{"compound": "ReNaKRbO4", "space_group": "I-4", "method": "SCAN+rVV10", "remark": "doubtful", "directionally averaged hole effective mass (harmonic mean) [m_0]": 6.968}
{"compound": "ZrSSe", "space_group": "P2/m", "system": "isolated sheet, 3 layers thick", "method": "HSE06+D3", "nearest-neighbor distance averaged over all atoms [Å]": 2.598, "distance between the outermost atomic planes [Å]": 15.67, "mean layer spacing [Å]": 6.226}
{"compound": "Ta2WMo2", "space_group": "Fmm2", "system": "(010) surface, 9.1 Å film", "method": "DFT-LDA", "work function Φ [eV]": 4.91}
{"compound": "Ti3Ag2", "space_group": "I4/mmm", "system": "Pb substituting for Ag, 1 in 18", "method": "DFT-LDA", "electronic DOS in a window of about ±0.4 eV centered on the Fermi energy [states/eV per atom]": 1.117}
{"compound": "Ba7Bi3O2", "space_group": "I4/mmm", "method": "r²SCAN+SOC", "electronic DOS in a window of about ±0.4 eV centered on the Fermi energy [states/eV per atom]": 0.467}
{"compound": "RhInF6", "space_group": "C2/m", "system": "isolated sheet, 2 layers thick", "method": "HSE12", "calculated minimum direct band gap [eV]": 4.777}
{"compound": "Hf3ZrTi4Al6", "space_group": "Imm2", "method": "MACE-MPA-0 (machine-learned potential)", "E_f [eV atom⁻¹]": -0.33}
{"compound": "RuMgO4", "space_group": "Pnc2", "system": "V_Mg^0, periodic cell with 24 atoms", "method": "r²SCAN+D3(BJ)-ATM", "remark": "doubtful: the cell isn't fully relaxed", "electronic DOS in a window of about ±0.4 eV centered on the Fermi energy [states/eV per atom]": 0.395}
{"compound": "B1 tantalum carbide", "system": "Ge_C, 1/27 substitution", "method": "r²SCAN", "energy of substitution [eV]": 4.39}
{"compound": "AlLuH6", "space_group": "Fm-3m", "method": "PBEsol+D3(BJ)", "atomic volume [Å³ per atom]": 13.1}
{"compound": "Cs2SiS3", "space_group": "C2/m", "system": "V_Si^0, periodic cell with 36 atoms", "method": "r²SCAN+rVV10", "total spin magnetic moment of the cell [Bohr magnetons]": 2, "max. atomic spin moment m_s [Bohr magnetons]": 0.482}
{"compound": "Ga2Pt2ScCa", "space_group": "P-3m1", "system": "Nb_Sc, 1/6 substitution", "method": "r²SCAN+SOC", "electronic DOS in a window of about ±0.4 eV centered on the Fermi energy [states/eV per atom]": 0.524}